compound, system, functional, remark, log10 of the uptake rate on Ru(0001) over that on SiOCH (150 °C), log10 of the uptake rate on Ru(0001) over that on SiOCH (250 °C)
"bare Ru(0001) versus methylated amorphous SiO2 (a model of SiOCH), with 2.8 Si-CH3 and 1.4 OH per nm²", "initial uptake of bis(cyclopentadienyl)ruthenium after the inhibitor butylphosphonic acid (100 Pa; a layer with a one-molecule gap in each cell wherever it stays, which leaves SiOCH with none), precursor at 10 Pa", transition-state theory on r2SCAN+rVV10 (no better than guessing on published processes), "this method missed its lab check on sticking probabilities; first steps on ideal surfaces, not a film's selectivity; one patch of a glass that a learned potential made; the slab may have a lower form; this approach missed its lab check on selectivity; uptake on Ru(0001) is rough; uptake on SiOCH may be too low", 3.7, 2.1